compound & symmetry & system & method & remark & computed band gap [eV] & measured \\
\hline
titanium disulfide & P3̄m1 & using the HfS₂ cell parameters & LDA & doubtful: the gap is so narrow that the bands may be crossed or inverted & 0.10 & unstrained TiS2 (P-3m1): band gap = 0.2 eV (approximate, degenerate semiconductor) \\
InBaBO₃F₂ & P6̄2c & - & PBEsol0 & - & 6.20 & - \\
La₂FeScO₆ (lanthanum iron scandium oxide) & R3̄ & - & r2SCANh & not the ground state & 2.94 & - \\
CdZnTe2 & P3m1 & - & revPBE & - & 0.73 & - \\
yttrium orthoaluminate & R3̄c & - & r2SCAN & - & 5.67 & - \\
TiC₃O₈ & C2 & - & HSE06 & - & 4.32 & - \\
BiSbS3 & - & sheet, +2.4% biaxial strain in its plane & PBE0@PBE & - & 2.44 & - \\
YTaO4 & Cmmm & at 7.5 GPa & GW (G0W0@PBE) & - & 4.29 & YTaO4 (phase not stated) at ambient pressure: optical gap = 5.2 eV (luminescence excitation spectrum) \\
Cd₃ZnSe₄ (cadmium zinc selenide) & Cm & under biaxial strain of -2% in the (010) plane & HSE06@PBE & - & 1.60 & - \\
GeSi2N4 & Cc & - & HSE06@PBE & - & 4.96 & - \\
Hf₃SnO₈ (hafnium tin oxide) & P4̄m2 & P = 4 GPa & PBEsol & - & 2.69 & - \\
MgZn₂Se₃ (magnesium zinc selenide) & P3m1 & - & LDA & - & 1.37 & - \\